Simulation summary

At the harmonic transition-state theory on rev-vdW-DF2 level, the reaction Al(EtCp)Cl2* → AlCl2* + (EtCp)* on Al-terminated NiAl(100) (remark: this method missed its lab check on barriers; an adsorbate's ring lies on the surface, and has nearly left its metal) shows a log10(k1/s⁻¹), forward step, T = 200 °C of 12.3, a log10(k1/s⁻¹), forward step, T = 300 °C of 12.4 and a log10(k1/s⁻¹), forward step, T = 400 °C of 12.4.

At the harmonic transition-state theory on rev-vdW-DF2 level, the reaction Mo(cyclo[CCHCHCHCHCH])* → Mo* + cyclo[CCHCHCHCHCH]* on Mo(321) (remark: this method missed its lab check on barriers; an adsorbate's ring lies on the surface, and has nearly left its metal; the barrier may be far too high, as the path may not begin at the reactant's lowest pose) shows a log10(k1/s⁻¹), forward step, T = 200 °C of -1.1, a log10(k1/s⁻¹), forward step, T = 300 °C of 1.3 and a log10(k1/s⁻¹), forward step, T = 400 °C of 3.0.